Calculated properties

bare p(2×2) reconstruction of Ge(100), dimers buckled, reaction TiCl3* → TiCl2* + Cl* (further dissociation; following TiCl4 → TiCl3* + Cl*; the grafted Ti is bonded to two Ge of the surface), 1.28 nm² cell
functional: RPBE//r2SCAN+rVV10
remark: not checked against measurements; a spin crossing wasn't calculated; a state may be no true minimum
reverse barrier: 0.49 eV

fluorine-terminated bixbyite-type In2O3(111) with a F surface density of 3.4 nm⁻², ligand transfer F* + Ga(NMe2)3 → NMe2* + GaF(NMe2)2, which hands NMe2 to a top In atom (originally bonded to 3 O and 3 F), 1.78 nm² cell
functional: RPBE//r2SCAN+rVV10
remark: r2SCAN+rVV10 missed its lab check on barriers; a higher saddle may lie on the way; its electronic state is in doubt
reverse barrier (from the adsorbed products): 0.65 eV

clean (0001) surface of Re, reaction TiCl4 → TiCl3* + Cl* (dissociative adsorption), 1.05 nm² cell
functional: RPBE//r2SCAN+rVV10
remark: r2SCAN+rVV10 missed its lab check on barriers; a higher saddle may lie on the way; other bonds change too; the saddle covers only a later part of the step; the saddle covers only part of the step
reverse barrier: 0.23 eV

O vacancy near the interface of monoclinic-phase HfO2(001) on an amorphous SiO2 layer, 0.6 Å into the amorphous SiO2 from interface 2, total charge +1, reaction: H in the O vacancy → the vacancy + H on a nearby anion
functional: HSE06
remark: one path at one site in one model; the products have a lower arrangement; not checked against measurements
reverse barrier: 0.04 eV
reaction energy (final less initial state): 2.52 eV

unpassivated In0.5Ga0.5As(110) surface, etch step *AsH2 + *AsH → *As + AsH3(g) (AsH3 forming from AsH2 and a neighbouring AsH; once the site has reacted with 3 HCl), 1.46 nm² cell
functional: rev-vdW-DF2//r2SCAN+rVV10
remark: not checked against measurements; a higher saddle may lie on the way; the alloy is an ordered stand-in; the initial surface may have a lower form; the product's form varies between like surfaces; the saddle covers only a later part of the step; the saddle covers only part of the step
reverse barrier (from the adsorbed products): 0.54 eV

oxygen vacancy (V_O) close to the interface between amorphous La2O3 and amorphous HfO2, 0.5 Å into the amorphous La2O3 from interface 1, total charge +2, reaction: among the atoms of H in the O vacancy + H on a nearby anion, a step that breaks La-O, La-O, La-O, La-O, La-H, Hf-O, Hf-H and O-H and forms La-H, La-O, La-O, La-O, La-H, La-H, O-H, Hf-O and Hf-H
functional: HISS
remark: one path at one site in one model; a more direct path may be much lower; may include a change elsewhere in the stack; not checked against measurements
reverse barrier: 1.17 eV

low-cristobalite SiO2(101) carrying 4.9 single (Q³) SiOH groups per 100 Å², reaction Zn-O-H* + InMe3 → Zn-O-InMe2* + CH4 (next cycle's ligand exchange; following O-H* + ZnMe2 → O-ZnMe* + CH4 and then O-ZnMe* + H2O → O-Zn(OH)* + CH4; the grafted Zn is bonded to one O and one OH of the surface), 1.63 nm² cell
functional: RPBE//r2SCAN+rVV10
remark: r2SCAN+rVV10 missed its lab check on barriers; a lower path may exist; other bonds change too
reverse barrier (from the adsorbed products): 1.54 eV

unpassivated GaAs(110) surface, etch step *AsH2 + *AsH → *As + AsH3(g) (AsH3 forming from AsH2 and a neighbouring AsH; once the site has reacted with 3 HCl), 1.35 nm² cell
functional: HSE06-D3(BJ)//r2SCAN+rVV10
remark: not checked against measurements; the initial surface may have a lower form; the product's form varies between like surfaces
reverse barrier (from the adsorbed products): 0.58 eV

hydroxylated monoclinic HfO2(001) surface bearing 7.6 bridging OH/nm², etch step *Hf + *OH + HF(g) + NH3(g) → *Hf-F + H2O(g) + NH3(g) (HF turning OH into H2O, with NH3 as the proton's relay), 1.06 nm² cell
functional: RPBE//r2SCAN+rVV10
remark: not checked against measurements; a barrierless path may exist; a higher saddle may lie on the way; the product is barely a minimum; the saddle covers only a later part of the step; the saddle covers only part of the step
reverse barrier (from the adsorbed products): 0.05 eV

GaN(10-10), with one F on each top Ga and one H on each top N, etch step *GaF + *NH + HF(g) + H2O(g) → *GaF-F + *NH-H + H2O(g) (HF splitting its H-F bond over GaF and NH, with H2O as the proton's relay), 0.99 nm² cell
functional: rev-vdW-DF2//r2SCAN+rVV10
remark: not checked against measurements; a higher saddle may lie on the way; the saddle covers only a later part of the step; the saddle covers only part of the step
reverse barrier (from the adsorbed products): 0.30 eV

oxygen vacancy (V_O) in the vicinity of the Si4O5N2/Si(001) interface, 0.8 Å into the amorphous Si4O5N2 from interface 1, total charge 0, reaction: among the atoms of Si-Si + HF, a step that breaks F-H and forms Si-F and Si-H
functional: HSE06
remark: one path at one site in one model; a more direct path may be much lower; an end point may not be fully relaxed; may include a change elsewhere in the stack; more than one step, with one saddle converged; the products have a lower arrangement; not checked against measurements
reverse barrier: 3.14 eV

near-interface Ge dangling bond backed by three Ge, GeO2 on Ge(001), 0.9 Å into the Ge from interface 1, total charge 0, reaction: Ge-Cl + H2O → Ge-OH + HCl
functional: HISS
remark: one path at one site in one model; the products have a lower arrangement; not checked against measurements
reverse barrier: 0.27 eV
reaction energy (final less initial state): 0.74 eV